DFT results

compound & case & functional & remark & initial-state O 1s binding-energy shift (relative to its element's mean in the defect-free film) [eV] & initial-state O 1s binding-energy shift (relative to the same atom without the defect) [eV] \\
\hline
low-density non-crystalline InGaZnO$_4$ (mass density 4.75 g/cm³) & O atom (bonded to 2 In, 1 Ga and 1 Zn; 2.59 Å from the defect) at an O vacancy (charge 0; the missing O was bonded to 3 In and 1 Ga; nearest metals In at 2.0 Å, Ga at 2.0 Å, In at 2.2 Å, In at 2.5 Å and Zn at 3.5 Å) & DFT (r2SCAN) & not checked against measurements; a learned potential made the glass; with the core hole its sign may differ & 0.37 & 0.10 \\